DFT results

formula; space group; case; functional; remark; result
MoO12W3; No. 75; (001) in-plane biaxial strain of -2%; PET-OMAD-S (machine-learned potential); -; lowest optical phonon at the zone centre (negative if imaginary) -45.27 cm⁻¹
Ba2AlTaO6; P4/mmm; -; DFT (LDA); -; "shear modulus (Hill average) 122.0 GPa; Young's modulus (Hill average) 300.0 GPa; elastic constant C11 366.6 GPa; elastic constant C12 112.5 GPa; elastic constant C13 114.6 GPa"
TiIn; P4/mmm; on the lattice of TiAl; DFT-PBE; -; lowest optical phonon at the zone centre (negative if imaginary) 213.1 cm⁻¹
Fe4Co3Ni; Cmmm; -; DFT-r2SCAN; -; volume 11.4 Å³/atom
BNS2Ti4; No. 164; -; PET-OMat-S (machine-learned potential); -; elastic constant C44 145.2 GPa
Al2Bi2Ga3N3; No. 160; -; WC; doubtful; density of states within about 0.2 eV of the Fermi level 0.156 states/eV per atom
L12 GeNi3; -; fixed Ni3Si cell; MS2; -; "mean Fermi velocity 2.008 10⁵ m/s; largest spin moment on one atom 0.096 μB"
AlGaN2; No. 8; +1% uniaxial deformation along [010]; GLLB-SC; -; hole mass (harmonic mean over directions) 0.655 m_e